Y₁₅LuO₂₄ (space group C2) by DFT (r2SCAN) -> elastic constant C11 243 GPa, elastic constant C12 112 GPa, elastic constant C13 93.7 GPa, elastic constant C22 224 GPa, elastic constant C23 113 GPa, elastic constant C33 244 GPa
Cs₃SbO₃ (space group P2₁3) by r2SCAN+rVV10 -> elastic constant C11 28.6 GPa, elastic constant C12 19.8 GPa, elastic constant C44 12.4 GPa
ZnAgCa (space group C2/m) by DFT (r2SCAN) -> elastic constant C44 18.4 GPa, elastic constant C55 17.2 GPa, elastic constant C66 21.8 GPa, elastic constant C15 -0.5 GPa, elastic constant C25 7.1 GPa, elastic constant C35 3.5 GPa
Ni₅Cr (space group P6̄2m) by DFT (r2SCAN) -> elastic constant C11 336 GPa, elastic constant C12 158 GPa, elastic constant C13 116 GPa, elastic constant C33 395 GPa, elastic constant C44 68.6 GPa
MoV₃O₆ (space group R3) by r2SCAN+U -> elastic constant C11 317 GPa, elastic constant C12 156 GPa, elastic constant C13 169 GPa, elastic constant C33 322 GPa, elastic constant C44 44.7 GPa, elastic constant C14 -0.8 GPa
Ga₂CoSc₂ (space group C2/m) by DFT (r2SCAN) -> elastic constant C46 10.1 GPa
BaFe₂P₂O₈ (space group P1) by r2SCAN+U -> elastic constant C24 5.9 GPa, elastic constant C25 2.2 GPa, elastic constant C26 -1.9 GPa, elastic constant C34 0.5 GPa, elastic constant C35 2.0 GPa, elastic constant C36 -0.5 GPa
SnZnCu₂Te₂Se₂ (space group Fmm2) by r2SCAN+rVV10 -> elastic constant C11 97.2 GPa, elastic constant C12 29.6 GPa, elastic constant C13 49.7 GPa, elastic constant C22 104 GPa, elastic constant C23 49.3 GPa, elastic constant C33 80.9 GPa